{"formula": "undercoordinated Ge atom (three bonds to Si, one dangling bond) near the boundary between SiO2 and the (001) surface of relaxed Si0.75Ge0.25", "case": "0.5 Å into the Si0.75Ge0.25 from interface 2, total charge +1, reaction: Ge-H → bare Ge + H in a nearby bond", "xc": "HISS", "remark": "one path at one site in one model; the same calculation in HSE06 missed its lab check", "ETS relative to neutral passivated site + hole at Si0.75Ge0.25 VBM [eV]": 2.38}